Within DFT-r2SCAN, Y4Ir2Ga (space group R-3m) is found to have an unscreened free-carrier plasma energy ħω_p of 3.71 eV, a minimum principal-axis bare plasma energy ħω_p,min of 3.65 eV, a first (lowest) plasmon energy of 12.12 eV, a solar absorptance of an opaque sample of 48 %, a daylight transmission at 10 nm thickness of 36 % and an energy width ΔE of the hyperbolic window of 0.00 eV. K2TaTe3O12 (space group R-3m) was studied in DFT-r2SCAN, where its dNN(Te–O) equals 1.93 Å, its dNN(Ta–O) equals 1.98 Å and its dNN(K–O) equals 3.13 Å.